Computed values

At the r2SCAN molecular dynamics level, the recoil ejection of Cl from the surface of (2×1)-reconstructed silicon (100) surface with one chlorine atom bonded to each dimer atom (kick 25° from the outward normal at a random open azimuth to the Cl atom, which has 1 Cl-Si bond to the surface and is outermost, 1.18 nm² cell at 0 K, one trajectory after a recoil of 5.119 eV) shows a kinetic energy of the Cl along the normal (at 12.07 fs) of 3.10 eV, a kinetic energy of the Cl along the normal (at 25.04 fs) of 1.97 eV, a kinetic energy of the Cl along the normal (at 44.82 fs) of 1.01 eV, a kinetic energy of the Cl along the normal (at 67.36 fs) of 0.63 eV and a kinetic energy of the Cl along the normal (at 95.19 fs) of 0.50 eV. At the r2SCAN molecular dynamics level, the recoil ejection of Cl from the surface of Si0.5Ge0.5(100)-(2×1), with one H on each dimer atom, then modified (added HCl: 0.8 per nm²) (kick along the outward normal to the Cl atom, which has 1 Cl-Si bond to the surface and is outermost, 1.22 nm² cell at 0 K, one trajectory after a recoil of 4.99 eV) shows a kinetic energy of the Cl along the normal (at 10.19 fs) of 4.10 eV, a kinetic energy of the Cl along the normal (at 22.48 fs) of 2.82 eV, a kinetic energy of the Cl along the normal (at 35.68 fs) of 1.88 eV, a kinetic energy of the Cl along the normal (at 53.28 fs) of 1.14 eV and a kinetic energy of the Cl along the normal (at 77.48 fs) of 0.75 eV. According to r2SCAN molecular dynamics, the recoil ejection of Cl from the surface of hydroxylated monoclinic HfO2(-111), with 2.3 terminal OH and 2.3 bridging OH per nm², then modified (OH replaced by Cl: 3.1 per nm²) (one trajectory with 6.889 eV imparted along the outward normal to Cl lying 0.28 Å below the uppermost atom and held to the surface by 2 Cl-Hf bonds, 1.31 nm² surface cell at 0 K) (remark: the fragment may still share charge with the slab where its flight was stopped) has a kinetic energy of the Cl along the normal (at 80.75 fs) of 1.93 eV. According to r2SCAN molecular dynamics, the recoil ejection of Cl from the surface of initially bare TiN(100), then modified (N replaced by 3 Cl: 2.8 per nm²) (outward normal impulse on an outermost chlorine atom bound to the surface via 2 titanium neighbors, recoil energy 6.832 eV, one trajectory in a 0.71 nm² simulation cell at 0 K) (remark: the fragment may still share charge with the slab where its flight was stopped) has a kinetic energy of the Cl along the normal (at 8.76 fs) of 6.39 eV, a kinetic energy of the Cl along the normal (at 18.16 fs) of 5.58 eV, a kinetic energy of the Cl along the normal (at 26.5 fs) of 4.84 eV, a kinetic energy of the Cl along the normal (at 37.27 fs) of 3.97 eV, a kinetic energy of the Cl along the normal (at 48.99 fs) of 3.15 eV and a kinetic energy of the Cl along the normal (at 61.76 fs) of 2.47 eV.